formula & symmetry & theory & cell volume per atom [Å³/atom] \\
\hline
SnGeC₁₄ & P-42m & PET-OMat-S (machine-learned potential) & 7.6 \\